Task: estimate the binary-encounter-Bethe (BEB) theory on G0W0 levels//ωB97X-D3(BJ) result for gaseous NbF5(NH3) (name: amminepentafluoroniobium) (remark: not checked against measurements).
Answer: peak total electron-impact ionization cross section 12.8 Å² and electron energy at the peak of the ionization cross section 109 eV

Q: What does binary-encounter-Bethe (BEB) theory on G0W0 levels//ωB97X-D3(BJ) give for gaseous InMe(SH) (name: methyl(sulfanyl)indium) (remark: this method missed its lab check)?
A: The peak total electron-impact ionization cross section is 12.5 Å².

Q: What does binary-encounter-Bethe (BEB) theory on Hartree-Fock orbitals with an ωB97M-V threshold give for gaseous CF2ICF2I (name: tetrafluoro-1,2-diiodoethane) (remark: this method missed its lab check)?
A: The peak total electron-impact ionization cross section is 15.2 Å².

Q: What does binary-encounter-Bethe (BEB) theory on Hartree-Fock orbitals with an ωB97M-V threshold give for gaseous B(vinyl)Cl2 (name: dichloro(vinyl)borane) (remark: this method missed its lab check)?
A: The peak total electron-impact ionization cross section is 12.2 Å².

Task: estimate the binary-encounter-Bethe (BEB) theory on G0W0 levels//ωB97X-D3(BJ) result for gaseous SiOF2 (name: difluorooxosilicon) (remark: this method missed its lab check).
Answer: peak total electron-impact ionization cross section 6.20 Å²

Q: What does binary-encounter-Bethe (BEB) theory on G0W0 levels//ωB97X-D3(BJ) give for gaseous GeCl3(OiPr) (name: trichloro(isopropoxy)germane) (remark: this method missed its lab check)?
A: The peak total electron-impact ionization cross section is 22.8 Å².

Q: What does binary-encounter-Bethe (BEB) theory on Hartree-Fock orbitals with an ωB97M-V threshold give for gaseous As(SH) (name: (sulfanyl)arsenic) (remark: this method missed its lab check)?
A: The peak total electron-impact ionization cross section is 8.20 Å².

Task: estimate the binary-encounter-Bethe (BEB) theory on Hartree-Fock orbitals with an ωB97M-V threshold result for gaseous Zn(SiH3) (name: (silyl)zinc) (remark: this method missed its lab check).
Answer: peak total electron-impact ionization cross section 8.24 Å²

Task: estimate the binary-encounter-Bethe (BEB) theory on G0W0 levels//ωB97X-D3(BJ) result for gaseous Ir(MeCp)(cod) (name: (1,5-cyclooctadiene)(methylcyclopentadienyl)iridium) (remark: not checked against measurements).
Answer: peak total electron-impact ionization cross section 46.3 Å² and electron energy at the peak of the ionization cross section 69 eV

Task: estimate the binary-encounter-Bethe (BEB) theory on G0W0 levels//ωB97X-D3(BJ) result for gaseous Fe(iPr-amd) (name: (N,N'-diisopropylacetamidinato)iron) (remark: not checked against measurements; a ground state's spin is unsure).
Answer: peak total electron-impact ionization cross section 30.8 Å² and electron energy at the peak of the ionization cross section 76 eV

Task: estimate the binary-encounter-Bethe (BEB) theory on Hartree-Fock orbitals with an ωB97M-V threshold result for gaseous SH(OEt) (name: ethoxohydridosulfur) (remark: this method missed its lab check).
Answer: peak total electron-impact ionization cross section 10.4 Å²

Q: What does binary-encounter-Bethe (BEB) theory on Hartree-Fock orbitals with an ωB97M-V threshold give for gaseous Al(MeCp) (name: (methylcyclopentadienyl)aluminium) (remark: this method missed its lab check)?
A: The peak total electron-impact ionization cross section is 16.8 Å².